ordered Rb$_{0.5}$K$_{0.5}$Cl [#123], uniaxial [001] strain of -0.8% by PBE+SOC => elastic strain energy 0.258 meV per atom, σ (uniaxial, tension positive) -0.356 GPa
Cd6S3Se2Te [Cm], -0.5% uniaxial strain along [001] by Stillinger-Weber (force field) => elastic strain energy 0.163 meV per atom, σ (uniaxial, tension positive) -0.391 GPa
WMoSe4 [P-6m2], +2.4% biaxial strain in the (0001) plane, other dimensions held by PET-OMAD-S+D3(BJ) (machine-learned potential) => elastic strain energy 16.77 meV per atom, average in-plane normal stress (+ tensile, − compressive) 5.663 GPa
In$_3$AlSb$_3$As [#6], uniaxial [010] strain of +3.6% by PBE => elastic strain energy 6.528 meV per atom, σ (uniaxial, tension positive) 1.742 GPa
InGaAl2N4 [P-42m], -0.5% biaxial strain in the (001) plane by PET-OMAD-S (machine-learned potential) => elastic strain energy 0.402 meV per atom, average in-plane normal stress (+ tensile, − compressive) -1.128 GPa
ordered SnS$_{1.25}$Se$_{0.75}$ [#156], (0001) in-plane biaxial strain of +3%, no out-of-plane cell relaxation by PET-OMat-S+D3(BJ) (machine-learned potential) => elastic strain energy 18.33 meV per atom, average in-plane normal stress (+ tensile, − compressive) 3.885 GPa
NiAs-type nickel bismuthide, (11$\bar{2}$0) biaxial strain, ε = +0.8% by MACE-MPA-0 (machine-learned potential) => elastic strain energy 1.059 meV per atom, average in-plane normal stress (+ tensile, − compressive) 1.052 GPa
AlB7N8 [Cm], +2% biaxial strain in the (001) plane by CHGNet 0.3.0 (machine-learned potential) => elastic strain energy 8.905 meV per atom, average in-plane normal stress (+ tensile, − compressive) 10.94 GPa